{"compound": "aqueous-phase reaction between HF and SiF3(CH2F) forming CH3F and SiF4", "system": "un-ionized molecules at 1 M in pure water, without explicit solvation", "method": "LC-ωPBE-D3(BJ)/SMD//B3LYP-D4", "remark": "checked against only a few measurements; the continuum hydrates HF too weakly", "ΔG of reaction (25 °C) [kJ/mol]": -127.6}
{"compound": "the aqueous reaction HF + SiF(OH)(GeH3)2 → SiF2(OH)(GeH3) + GeH4", "system": "undissociated molecules at 1 mol/L in pure water, no explicit solvent", "method": "ωB97M-V/C-PCM//B3LYP-D4", "remark": "checked against only a few measurements", "ΔG of reaction (25 °C) [kJ/mol]": -143.5}
{"compound": "the aqueous reaction S(O)2(OH)(OOH) + SiH(OH)(SiH3)2 → H2SO4 + SiH(OH)(SiH3)(OSiH3)", "system": "undissociated molecules at 1 mol/L in pure water, no explicit solvent", "method": "ωB97M-V/SMD//B3LYP-D4", "remark": "checked against only a few measurements", "ΔG of reaction (25 °C) [kJ/mol]": -549.6, "electronic energy of reaction [kJ/mol]": -556.5}